[r2SCAN+rVV10] YbIn(110) (Pm-3m)/Cs2PtC2(10-10) (P-3m1) (remark: this method failed a lab check: work of separation): ideal work of separation = 0.44 J/m2
[r2SCAN+rVV10] Ga(010) on a HfO2(001) (tetragonal zirconia structure) substrate (remark: this method failed a lab check: a work of adhesion's change between two substrates): ideal work of separation = 0.90 J/m2, W_ad (capped at 2γ_metal) = 0.90 J/m2, contact angle = 109 deg
[r2SCAN+rVV10] GaSb(100) (F-43m)/YCuO2(11-22) (P63/mmc): ideal work of separation = 1.02 J/m2, minimum interfacial distance = 1.89 angstrom, dipole-induced potential shift at the interface = 1.74 eV
[r2SCAN+rVV10] Rh(100) (Fm-3m)/Co(100) (Fm-3m): ideal work of separation = 4.63 J/m2, minimum interfacial distance = 2.30 angstrom, contact potential difference Φ(Rh) − Φ(Co) = 0.70 eV